Computed values

a (100)-oriented BaPtGa surface in P4/nmm, #129 (slab thickness = 11.6 Å) was studied in HSE06 (remark: doubtful: it includes the strain energy of another functional's geometry), where its surface energy per unit area equals 0.65 J/m^2. a (11-20)-oriented ZrAuIn surface in P6<sub>3</sub>/mmc, #194 (slab thickness = 4.8 Å) was studied in BLYP (remark: doubtful), where its electron work function equals 3.61 eV. A neutral Ba vacancy in Ba2AuIn3Al4 in P-4m2 (30-atom cell, from the pure elements) was studied in HSE06 (remark: doubtful: it includes the strain energy of another functional's geometry), where its formation enthalpy equals 3.45 eV. Ti4CrAlC2 in P-6m2 was studied in MACE-MPA-0 (machine-learned potential), where its average volume per atom equals 13.7 Å³/atom. Chlorine substituting for oxygen (site 3 of 3) in Y<sub>2</sub>V<sub>2</sub>O<sub>7</sub> in C2/m, #12 (site fraction 1/21) was studied in r²SCAN (remark: doubtful: the cells may differ in a second way, such as a distortion that only some of them made, so their differences needn't come from the stated change), where its substitution energy equals 2.37 eV. A neutral vacancy on the aluminum sublattice (next to 4 P) in Al<sub>5</sub>NP<sub>4</sub> in I-4, #82 (simulation box of 30 atoms) was studied in LAK (remark: doubtful), where its calculated maximum bandgap in the neighbourhood of the Fermi energy equals 1.119 eV. Within r²SCAN-L, LaPdAuAg in R3m is found to have an electronic DOS in a window of about ±0.4 eV centered on the Fermi energy of 0.411 states/eV per atom. a (11-20)-oriented ordered Sc<sub>0.5</sub>In<sub>0.5</sub>N surface in P3m1, #156 (slab thickness = 3.6 Å) was studied in HSE06, where its ionization energy equals 5.10 eV. Within PBEsol, Hf<sub>2</sub>ZrCrN<sub>4</sub> in Pmmm, #47 is found to have a bulk elastic modulus of 265 GPa. Within r²SCAN+D3(BJ), a free-standing 2D crystal of ordered AuBr<sub>0.5</sub>I<sub>0.5</sub> in P4<sub>2</sub>cm, #101 (1-layer-thick film) is found to have an E<sub>form</sub> of -0.16 eV atom⁻¹. SrZnCdGa2 in C2 was studied in r²SCAN, where its electronic DOS in a window of about ±0.4 eV centered on the Fermi energy equals 0.331 states/eV per atom. Within r²SCAN, nickel substituting for cobalt in Ca<sub>2</sub>CoCuN<sub>2</sub> in Pmmm, #47 (site fraction 1/4) is found to have a unit-cell edge length a of 3.532 Å, a unit cell dimension b of 3.694 Å, a cell parameter along the c axis of 6.891 Å, a mean dopant–neighbour distance over the 2 closest atoms of 1.782 Å and a change in average atomic volume of -0.340 %. Within BEEF-vdW, lutetium substituting for lanthanum (next to 4 Ag and 8 Si) in La<sub>2</sub>AgSi<sub>3</sub> in Fmmm, #69 (site fraction 1/8) (remark: doubtful: it includes the strain energy of another functional's geometry) is found to have a substitution energy of 0.84 eV. Scandium substituting for magnesium (3-fold site) in low-pressure Mg<sub>3</sub>BN<sub>3</sub> (site fraction 1/18) was studied in r²SCAN, where its unit-cell edge length a equals 3.584 Å, its cell parameter along the c axis equals 15.69 Å, its mean dopant–neighbour distance over the 3 closest atoms equals 2.075 Å and its change in average atomic volume equals 0.789 %. Mg<sub>2</sub>Ga<sub>10</sub>B<sub>3</sub>N<sub>3</sub>P<sub>12</sub> in P1, #1 (small pair separation) was studied in r²SCAN+D4 (remark: doubtful: it includes the strain energy of another functional's geometry), where its energy change ΔE on forming the pair from isolated defects equals 1.845 eV. A neutral Ba vacancy in BaTiO3 in Pm (30-atom cell) was studied in WC (remark: doubtful: the moment doesn't fit the electron count, so bands are partly filled on this k-mesh), where its net μ<sub>spin</sub> per cell equals 1.618 μB and its maximum spin magnetic moment on a single atom equals 0.181 μB. The (100) surface of ScCoH3 in Cmcm (5.2 Å film) was studied in HSE06, where its magnetic moment per atom equals 0.33 μ_B/atom. A slab model of the (100) surface of YNiSiN (thickness t ≈ 7 Å (ordered-cell indices), Cu substitution at the outermost Ni sites) was studied in LDA (remark: doubtful), where its magnetic moment per atom equals 0.00 μ_B/atom. Within PBEsol, a neutral vacancy on the aluminum sublattice (next to 6 Al, 2 Mo, 2 Ni and 2 Ti) in TiMoNi<sub>2</sub>Al<sub>4</sub> in Pmm2, #25 (32 atoms per supercell, pure elements as reference) is found to have a formation enthalpy of 1.96 eV. A free-standing 2D crystal of ThOHCl in R-3m, #166 (1-layer-thick film) was studied in HISS, where its electron affinity χ equals 3.08 eV. Within LDA, V<sub>3</sub>B<sub>4</sub> in Immm, #71 is found to have an electronic DOS in a window of about ±0.2 eV centered on the Fermi energy of 0.416 states/eV per atom. Within MACE-MPA-0 (machine-learned potential), Sc2Mn2Ga2C in C2/m is found to have a G<sub>H</sub> of 49.81 GPa, a modulus of elasticity (Hill average) of 127.4 GPa, a Poisson's ratio (Hill) of 0.279, a longitudinal wave velocity of the polycrystalline aggregate of 5.356 km/s, a transverse wave speed c<sub>T</sub> in a polycrystalline solid of 2.965 km/s and a θ<sub>D</sub>^el of 401.4 K. Sr<sub>3</sub>Pt<sub>7</sub>Zn<sub>2</sub> in C2/m, #12 was studied in r²SCAN+SOC, where its electronic DOS in a window of about ±0.4 eV centered on the Fermi energy equals 0.434 states/eV per atom. P substituting for S (site 5 of 7) in W3Mo2S7Se3 in Cm (1 in 14) was studied in LDA (remark: doubtful: it includes the strain energy of another functional's geometry), where its substitution energy equals 2.09 eV. Within PBEsol+D3, a neutral Cd vacancy (site 4 of 4) in Cd4HgZnS6 in P3m1 (36-atom cell) (remark: doubtful: the moment doesn't fit the electron count, so bands are partly filled on this k-mesh) is found to have a net μ<sub>spin</sub> per cell of 0.721 μB and a maximum spin magnetic moment on a single atom of 0.126 μB. Within HSE06, the (10-10) surface of Y6AlTe2 in P-62m (7.1 Å film) is found to have an electron work function of 2.87 eV. The (100) surface of AuCu5 in Cmmm (3.7 Å film) was studied in HSE06 (remark: doubtful: it includes the strain energy of another functional's geometry), where its surface energy per unit area equals 1.32 J/m^2. Iodine substituting for sulfur (site 2 of 2) in ordered Cd<sub>0.5</sub>Zn<sub>0.5</sub>S<sub>0.75</sub>Se<sub>0.25</sub> in Amm2, #38 (site fraction 1/12) was studied in PBEsol, where its substitution energy equals 1.55 eV. TaIrZn<sub>2</sub> in I-4m2, #119 was studied in PET-OMat-S (machine-learned potential), where its E<sub>form</sub> equals -0.27 eV atom⁻¹. Vanadium substituting for tin (next to 4 S and 2 Se) in Nb<sub>2</sub>Sn<sub>3</sub>S<sub>6</sub>Se<sub>4</sub> in P1, #1 (site fraction 1/6) was studied in r²SCAN+D3(BJ), where its unit-cell edge length a equals 3.619 Å, its unit cell dimension b equals 5.969 Å, its cell parameter along the c axis equals 16.20 Å, its mean dopant–neighbour distance over the 6 closest atoms equals 2.502 Å and its change in average atomic volume equals -2.759 %. Within MEAM (force field), a (010)-oriented V<sub>5</sub>Pd surface in C2/m, #12 (slab thickness = 9.1 Å) is found to have a surface energy per unit area of 2.52 J/m^2. Within optPBE-vdW, a (110)-oriented LaYPdCu surface in F-43m, #216 (slab thickness = 10.0 Å) (remark: doubtful: it includes the strain energy of another functional's geometry) is found to have a surface energy per unit area of 0.91 J/m^2.